{"compound": "monoclinic CuFe11O17", "space_group": "Cm", "method": "PBE+U", "lattice constant a [Å]": 10.44, "lattice constant b [Å]": 6.014, "lattice constant c [Å]": 12.66, "β of the conventional cell [°]": 106.1}